First-principles data

1. diamond (C), Be_C-As_C pair, charge -1, atom: Be with 3 C at 1.61 Å and 1 As at 1.81 Å, part of the defect: PBEsol ΔSCF on r2SCAN geometries (remark: such values missed their lab check, which had only other elements; one k-point can split like atoms by about 0.3 eV) Be 1s XPS chemical shift vs. Be on the C site (q = -2) 1.65 eV